According to MS1, Al<sub>6</sub>MoO<sub>12</sub> (No. 148) (remark: doubtful) has a hole mass (harmonic mean over directions) of 1.018 m_e.
According to DFT (PBEsol), ZrCoSi (No. 62) has a density of states within about 0.4 eV of the Fermi level of 0.709 states/eV per atom.